Calculated properties

Q: What does N12-SX give for InGaPSb (space group Pmn21) (on the lattice of InGaAsSb)?
A: The theoretical electronic band gap is 0.00 eV.

Q: What does optB86b-vdW give for Nb<sub>3</sub>S<sub>2</sub> (space group I4/mmm)?
A: The theoretical electronic band gap is 0.00 eV.